[r2SCAN shifted to the HSE06 gap] CaAgZn₂F₈ (I4̄m2): calculated blueshift of the absorption onset from the bandgap = 0.07 eV, photon energy hν at the 10 per micron onset of direct absorption = 2.66 eV, direct absorption coefficient at 589 nm = 0.00 per μm, limiting efficiency of a 0.5-micrometre-thick solar cell based on the direct absorption spectrum = 8.1 %
[r2SCAN+rVV10 shifted to the HSE06 gap] NaLi₂SbCl₈ (P1̄): calculated blueshift of the absorption onset from the bandgap = 0.08 eV, photon energy hν at the 10 per micron onset of direct absorption = 2.61 eV, direct absorption coefficient at 589 nm = 0.00 per μm, limiting efficiency of a 0.5-micrometre-thick solar cell based on the direct absorption spectrum = 11.9 %
[r2SCAN+U+rVV10 shifted to the HSE06 gap] KAgFeCl₅ (C2/c): calculated blueshift of the absorption onset from the bandgap = 0.00 eV, photon energy hν at the 10 per micron onset of direct absorption = 1.86 eV, direct absorption coefficient at 589 nm = 10 per μm, limiting efficiency of a 0.5-micrometre-thick solar cell based on the direct absorption spectrum = 25.5 %
[r2SCAN+rVV10 shifted to the HSE06 gap] CsAuTe₃ (C2/c): calculated blueshift of the absorption onset from the bandgap = 0.23 eV, photon energy hν at the 10 per micron onset of direct absorption = 1.53 eV, direct absorption coefficient at 589 nm = 34 per μm, limiting efficiency of a 0.5-micrometre-thick solar cell based on the direct absorption spectrum = 26.2 %
[r2SCAN shifted to the HSE06 gap] YbReN₃ (C2/c): calculated blueshift of the absorption onset from the bandgap = 0.03 eV, photon energy hν at the 10 per micron onset of direct absorption = 0.88 eV, direct absorption coefficient at 589 nm = 30 per μm, limiting efficiency of a 0.5-micrometre-thick solar cell based on the direct absorption spectrum = 24.5 %
[r2SCAN shifted to the HSE06 gap] AgVF₆ (C2/m): calculated blueshift of the absorption onset from the bandgap = 0.02 eV, photon energy hν at the 10 per micron onset of direct absorption = 2.33 eV, direct absorption coefficient at 589 nm = 0.00 per μm, limiting efficiency of a 0.5-micrometre-thick solar cell based on the direct absorption spectrum = 17.0 %
[r2SCAN+rVV10 shifted to the HSE06 gap] Rb₂N₂Cl (C2/m): calculated blueshift of the absorption onset from the bandgap = 0.35 eV, photon energy hν at the 10 per micron onset of direct absorption = 1.80 eV, direct absorption coefficient at 589 nm = 42 per μm, limiting efficiency of a 0.5-micrometre-thick solar cell based on the direct absorption spectrum = 18.7 %
[r2SCAN+U shifted to the HSE06 gap] KNaWF₆ (P3̄1c): calculated blueshift of the absorption onset from the bandgap = 4.04 eV, photon energy hν at the 10 per micron onset of direct absorption = 6.46 eV, direct absorption coefficient at 589 nm = 0.013 per μm, limiting efficiency of a 0.5-micrometre-thick solar cell based on the direct absorption spectrum = 0.2 %
[r2SCAN shifted to the HSE06 gap] RbKIn2O2 (Cm): calculated blueshift of the absorption onset from the bandgap = 0.76 eV, photon energy hν at the 10 per micron onset of direct absorption = 2.39 eV, direct absorption coefficient at 589 nm = 1.3 per μm, limiting efficiency of a 0.5-micrometre-thick solar cell based on the direct absorption spectrum = 12.5 %
[r2SCAN shifted to the HSE06 gap] chalcopyrite BeGeAs₂: calculated blueshift of the absorption onset from the bandgap = 0.96 eV, photon energy hν at the 10 per micron onset of direct absorption = 2.54 eV, direct absorption coefficient at 589 nm = 0.015 per μm, limiting efficiency of a 0.5-micrometre-thick solar cell based on the direct absorption spectrum = 8.6 %
[r2SCAN+rVV10 shifted to the HSE06 gap] FrLa₂AgS₄ (Cmcm): calculated blueshift of the absorption onset from the bandgap = 1.09 eV, photon energy hν at the 10 per micron onset of direct absorption = 3.63 eV, direct absorption coefficient at 589 nm = 0.00 per μm, limiting efficiency of a 0.5-micrometre-thick solar cell based on the direct absorption spectrum = 6.1 %
[r2SCAN shifted to the HSE06 gap] La₂YbS₄ (I4̄2d): calculated blueshift of the absorption onset from the bandgap = 0.03 eV, photon energy hν at the 10 per micron onset of direct absorption = 2.03 eV, direct absorption coefficient at 589 nm = 15 per μm, limiting efficiency of a 0.5-micrometre-thick solar cell based on the direct absorption spectrum = 27.4 %
[r2SCAN shifted to the HSE06 gap with spin–orbit coupling] Sn2PoS6 (P-31m): calculated blueshift of the absorption onset from the bandgap = 0.14 eV, photon energy hν at the 10 per micron onset of direct absorption = 2.11 eV, direct absorption coefficient at 589 nm = 9.4 per μm, limiting efficiency of a 0.5-micrometre-thick solar cell based on the direct absorption spectrum = 25.4 %
[r2SCAN+rVV10 shifted to the HSE06 gap] La₆RuBr₁₀ (P1̄): calculated blueshift of the absorption onset from the bandgap = 0.08 eV, photon energy hν at the 10 per micron onset of direct absorption = 1.04 eV, direct absorption coefficient at 589 nm = 8.0 per μm, limiting efficiency of a 0.5-micrometre-thick solar cell based on the direct absorption spectrum = 22.1 %
[r2SCAN shifted to the HSE06 gap] PuSbO₄(OH)₂ (P1̄): calculated blueshift of the absorption onset from the bandgap = 0.32 eV, photon energy hν at the 10 per micron onset of direct absorption = 3.88 eV, direct absorption coefficient at 589 nm = 0.00 per μm, limiting efficiency of a 0.5-micrometre-thick solar cell based on the direct absorption spectrum = 6.8 %
[r2SCAN+rVV10 shifted to the HSE06 gap] K₂Sb₂Se₃S (P1): calculated blueshift of the absorption onset from the bandgap = 0.19 eV, photon energy hν at the 10 per micron onset of direct absorption = 2.69 eV, direct absorption coefficient at 589 nm = 1.6 per μm, limiting efficiency of a 0.5-micrometre-thick solar cell based on the direct absorption spectrum = 19.8 %